r²SCAN run on ZnTi6Te2 (P-62m), (10-10) surface, t_film = 6.1 Å finished: mean distance to the nearest neighbour = 2.607 Å, distance between the film's outermost nuclei = 4.345 Å, shortest distance between two atoms = 2.479 Å